First-principles data

Compound & Functional & Remark & Activation barrier from the adsorbed reactant [eV] \\
\hline
splitting of CHNH* into CH* and NH* on the (010) face of NiSi terminated by nickel and silicon (b the shortest axis, c the longest) & rev-vdW-DF2 & this method missed its lab check & 1.34 \\